formula, case, theory, remark, result
substitutional P on the Ni site 3.8 Å below the Ni-terminated δ-Ni₂Si(100) surface, "axis convention b < a < c, P relaxes away from the substitutional site", rev-vdW-DF2, -, z(P) − z(top atoms of clean surface) -1.87 Å; off-center displacement of P 1.91 Å; shortest P–Ni distance 2.19 Å; shortest P–Si distance 2.44 Å; q_Bader(P) -0.39 e; Δr_max (host atoms) 1.13 Å
substitutional P at the Ir site 0.6 Å below the Si-terminated IrSi(011) surface, "axis convention b < a < c, P relaxes away from the substitutional site", rev-vdW-DF2, -, z(P) − z(top atoms of clean surface) 0.79 Å; off-center displacement of P 1.55 Å; shortest P–Si distance 2.33 Å; shortest P–Ir distance 2.35 Å; q_Bader(P) -0.55 e; Δr_max (host atoms) 0.92 Å
substitutional P at the Ta site 1.3 Å below the Al-terminated Al₃Ta(110) surface, P moves off-site on relaxation, rev-vdW-DF2, -, z(P) − z(top atoms of clean surface) 0.21 Å; off-center displacement of P 1.60 Å; shortest P–Al distance 2.44 Å; q_Bader(P) -1.70 e; Δr_max (host atoms) 0.27 Å
P in place of one N atom 4.3 Å below the TiN(100) surface, -, rev-vdW-DF2, -, z(P) − z(top atoms of clean surface) -4.24 Å; off-center displacement of P 0.06 Å; shortest P–Ti distance 2.27 Å; q_Bader(P) -1.30 e; Δr_max (host atoms) 0.24 Å
P in place of one W atom 4.6 Å below the W(100) surface, -, rev-vdW-DF2, -, z(P) − z(top atoms of clean surface) -4.62 Å; off-center displacement of P 0.02 Å; shortest P–W distance 2.68 Å; q_Bader(P) -0.78 e; Δr_max (host atoms) 0.04 Å
"P-doped Cu(100) (one substitutional dopant, site 1.8 Å below the surface)", -, rev-vdW-DF2, -, z(P) − z(top atoms of clean surface) -1.76 Å; off-center displacement of P 0.00 Å; shortest P–Cu distance 2.52 Å; q_Bader(P) -0.41 e; Δr_max (host atoms) 0.06 Å
Si-terminated C54-TiSi₂(111) surface with one Si atom at 3.1 Å depth replaced by P, indices refer to a cell with a < b < c, rev-vdW-DF2, the clean surface is partly reconstructed, z(P) − z(top atoms of clean surface) -3.15 Å; off-center displacement of P 0.04 Å; shortest P–Ti distance 2.47 Å; shortest P–Si distance 2.51 Å; q_Bader(P) -1.05 e; Δr_max (host atoms) 0.11 Å
substitutional P at the Al site 2.1 Å below the Al/Co-terminated CoAl(110) surface, -, rev-vdW-DF2, -, z(P) − z(top atoms of clean surface) -2.15 Å; off-center displacement of P 0.04 Å; shortest P–Co distance 2.23 Å; q_Bader(P) -0.39 e; Δr_max (host atoms) 0.18 Å
P in place of one Pt atom in the top plane of the Pt(111) surface, P relaxes off the site, rev-vdW-DF2, -, z(P) − z(top atoms of clean surface) 0.07 Å; off-center displacement of P 0.82 Å; shortest P–Pt distance 2.29 Å; q_Bader(P) 0.39 e; Δr_max (host atoms) 0.32 Å
substitutional P on one Si site 0.4 Å below the Si-terminated NbSi₂(101̄2) surface, -, rev-vdW-DF2, -, z(P) − z(top atoms of clean surface) -0.42 Å; off-center displacement of P 0.05 Å; shortest P–Si distance 2.43 Å; shortest P–Nb distance 2.59 Å; q_Bader(P) -0.93 e; Δr_max (host atoms) 0.07 Å
P in place of one Al atom 2.1 Å below the Al/Ru-terminated RuAl(110) surface, -, rev-vdW-DF2, -, z(P) − z(top atoms of clean surface) -2.19 Å; off-center displacement of P 0.07 Å; shortest P–Ru distance 2.43 Å; q_Bader(P) -0.11 e; Δr_max (host atoms) 0.20 Å
transition state for diffusion of P into the Al-terminated γ-TiAl(110) surface, "indices of the four-atom cell, 1.5 P atoms/nm², between its most stable site up to 2.15 Å deep and that 2.15 to 5 Å deep", rev-vdW-DF2, "a whole plane shifted sideways, so it may depend on the slab's size", z(P) − z(top atoms of clean surface) -4.73 Å; shortest P–Al distance 2.12 Å; shortest P–Ti distance 2.20 Å; q_Bader(P) -2.14 e